Computed values

compound & case & functional & remark & result \\
\hline
gaseous PtI & name: platinum monoiodide & ωB97M-V//ωB97X-D3(BJ) & - & energy change of the anion on relaxation from the neutral geometry 0.00 eV \\
gaseous Ru(acac) & name: (acetylacetonato)ruthenium & ωB97M-V//ωB97X-D3(BJ) & a ground state's spin is unsure; spin-contaminated & energy change of the anion on relaxation from the neutral geometry -0.35 eV \\
gaseous Zn(NiPr2) & name: (diisopropylamido)zinc & ωB97M-V//ωB97X-D3(BJ) & - & energy change of the anion on relaxation from the neutral geometry -0.21 eV \\
gaseous MnI3 & name: manganese triiodide & ωB97M-V//ωB97X-D3(BJ) & spin-contaminated & energy change of the anion on relaxation from the neutral geometry -1.19 eV \\
gaseous FeOCl2 & name: dichlorooxoiron & ωB97M-V//ωB97X-D3(BJ) & - & energy change of the anion on relaxation from the neutral geometry -0.52 eV \\
gaseous CrCl3 & name: chromium trichloride & ωB97M-V//ωB97X-D3(BJ) & - & energy change of the anion on relaxation from the neutral geometry -0.71 eV \\
gaseous MnCl2 & name: manganese dichloride & ωB97M-V//ωB97X-D3(BJ) & - & energy change of the anion on relaxation from the neutral geometry -0.02 eV \\
gaseous CoH2 & name: cobalt dihydride & ωB97M-V//ωB97X-D3(BJ) & - & energy change of the anion on relaxation from the neutral geometry 0.00 eV \\
gaseous ZrI2 & name: zirconium diiodide & ωB97M-V//ωB97X-D3(BJ) & a ground state's spin is unsure & energy change of the anion on relaxation from the neutral geometry -0.15 eV \\
gaseous WF5(OEt) & name: ethoxopentafluorotungsten & ωB97M-V//ωB97X-D3(BJ) & - & energy change of the anion on relaxation from the neutral geometry -0.52 eV \\
gaseous Co(CO)4 & name: tetracarbonylcobalt & ωB97M-V//ωB97X-D3(BJ) & - & energy change of the anion on relaxation from the neutral geometry -0.64 eV \\
gaseous RuBr2(CO)2 & name: dibromodicarbonylruthenium & ωB97M-V//ωB97X-D3(BJ) & - & energy change of the anion on relaxation from the neutral geometry -1.11 eV \\
gaseous MoCpCl(CO) & name: carbonylchloro(cyclopentadienyl)molybdenum & ωB97M-V//ωB97X-D3(BJ) & - & energy change of the anion on relaxation from the neutral geometry -0.25 eV \\
gaseous In(OiPr)2 & name: diisopropoxoindium & ωB97M-V//ωB97X-D3(BJ) & - & energy change of the anion on relaxation from the neutral geometry -0.68 eV \\
gaseous W(CO)2(NH3) & name: amminedicarbonyltungsten & ωB97M-V//ωB97X-D3(BJ) & spin-contaminated & energy change of the anion on relaxation from the neutral geometry 0.02 eV \\
gaseous AuCl(PH3) & name: chloro(phosphine)gold & ωB97M-V//ωB97X-D3(BJ) & the ion may have a lower form & energy change of the anion on relaxation from the neutral geometry -0.08 eV \\
gaseous CoF(CO)3 & name: tricarbonylfluorocobalt & ωB97M-V//ωB97X-D3(BJ) & a ground state's spin is unsure; spin-contaminated & energy change of the anion on relaxation from the neutral geometry -0.56 eV \\
gaseous Ru(NMe2)3 & name: tris(dimethylamido)ruthenium & ωB97M-V//ωB97X-D3(BJ) & - & energy change of the anion on relaxation from the neutral geometry -0.07 eV \\
gaseous Mo(CO)(CNMe) & name: carbonyl(methyl isocyanide)molybdenum & ωB97M-V//ωB97X-D3(BJ) & a ground state's spin is unsure; spin-contaminated & energy change of the anion on relaxation from the neutral geometry -0.26 eV \\
gaseous XeF & name: xenon monofluoride & ωB97M-V//ωB97X-D3(BJ) & - & energy change of the anion on relaxation from the neutral geometry (anion consists of weakly bound fragments) -0.40 eV \\
gaseous O3 & name: ozone & ωB97M-V//ωB97X-D3(BJ) & spin-contaminated & energy change of the anion on relaxation from the neutral geometry -0.21 eV \\
gaseous LaMe & name: methyllanthanum & ωB97M-V//ωB97X-D3(BJ) & - & energy change of the anion on relaxation from the neutral geometry -0.02 eV \\
gaseous FeF(CO) & name: carbonylfluoroiron & ωB97M-V//ωB97X-D3(BJ) & spin-contaminated & energy change of the anion on relaxation from the neutral geometry -0.17 eV \\
gaseous NiCl & name: nickel monochloride & ωB97M-V//ωB97X-D3(BJ) & an electronic state is unsure; a ground state's spin is unsure; not a one-electron transition, so may not be a spectrum's first strong band & energy change of the anion on relaxation from the neutral geometry -0.05 eV \\